First-principles data

We ran MEAM (force field) on Pt₃V₂ in Immm (at 3 GPa) and found that its volume is 14.1 A^3/atom.
We ran PET-OMAD-S (machine-learned potential) on CHf₃N₃Nb in Amm2 (-1.5% biaxial strain in the (001) plane, other dimensions held) and found that its total energy per atom referenced to zero strain is 11.28 meV per atom and its average in-plane stress (tensile positive) is -10.95 GPa.
When CGaMoZr in P3m1 is calculated with hybrid DFT (HSE06), the near-Fermi-level density of states (DOS, window half-width ≈ 0.4 eV) is 0.343 states/eV per atom.
When Ga₃Ni₄Ti in I4/mmm is calculated with DFT (r2SCAN), the volume is 12.2 A^3/atom.
We ran DFT (PBEsol) on Al₂AuCo₂FeTi₂ in P4̄m2 and found that its near-Fermi-level density of states (DOS, window half-width ≈ 0.4 eV) is 0.567 states/eV per atom and its maximum site-projected spin moment is 1.013 μ_B.
We ran HSEsol+SOC on Br₂ClTl₃ in P3̄m1 and found that its volume is 34.3 A^3/atom.
When Ru₃Ta₈Zn in P4/mmm (at 12 GPa) is calculated with PET-OMat-S (machine-learned potential), the volume is 16.0 A^3/atom.
When Ag₄Ta in C2/m is calculated with DFT (PBEsol), the E_f is 0.32 eV/atom.